Al1 Ga5 N5 P1 [No. 156], at 4 gigapascals | PBEsol | volume change -2.371 %
RuCo2Ni2Si10 [I4mm], at 4 GPa | PBEsol | volume change -2.085 %
TiReSe4 [P-6m2], at 1.5 GPa | PBE+D3(BJ) | volume change -2.903 %
C1 N1 V8 [No. 123], at 9 gigapascals | PBE | volume change -3.728 %
Bi2 O10 Sb1 Ta1 [No. 99], at 1.5 gigapascals | PBEsol | volume change -1.997 %
rhombohedral barium metatitanate [No. 160], at 10 gigapascals | PBE | volume change -7.725 %
TaVO5 [I4mm], at 6 GPa | PBEsol | volume change -4.011 %
Mo1 S2 Se2 Ta1 [No. 156], at 6 gigapascals | PBE+D3(BJ) | volume change -8.250 %
alpha-cristobalite SiO2 [P41212], at 4 GPa | PBEsol | volume change -18.79 %
Al1 Ga1 [No. 123], at 8 gigapascals | PBE | volume change -9.423 %
Nb1 Re1 S2 Se2 [No. 160], at 3 gigapascals | PBE+D3(BJ) | volume change -4.500 %
Ga1 O4 Tl1 Zn1 [No. 160], at 3 gigapascals | PBEsol | volume change -1.806 %